Simulation summary

[r²SCAN] Eu4 K2 Na2 Nb2 O13 (space group C2/c): ΔEf = -2.84 eV per atom
[r2SCAN+rVV10] Br2 I4 Sn3 (space group P-3m1): n-type DOS effective mass = 0.63 m_e, effective DOS Nc (T = 300 K) = 1.3e+19 cm^-3, spacing of the two lowest CBs = 0.11 eV, hole effective mass mp* = 3.3 m_e, hole density-of-states effective mass = 6.7 m_e, effective valence band density of states (300 K) = 4.3e+20 cm^-3
[r²SCAN] Hf1 Ni3 Pt4 (space group I4/mmm): unscreened intraband plasma energy = 3.37 eV, lowest bare plasma energy over all polarisations = 2.81 eV, energy of the lowest-lying plasmon = 22.21 eV, −ε′/ε″ (633 nm) = 0.01, absorptance averaged over the solar spectrum in the opaque limit = 37 %, fraction of daylight transmitted by a 10-nm-thick film = 19 %
[r²SCAN] YMgZn4 (space group P6/mmm) (remark: metallic, and in good metals electrons carry most of the heat): Pugh's ratio B/G = 1.66, longitudinal elastic wave velocity (vl) = 4.81 km/s, shear-wave speed cs = 2.78 km/s, mean sound speed = 3.08 km/s, Debye temperature TD = 349 K, amorphous limit of the lattice thermal conductivity = 0.83 W/m-K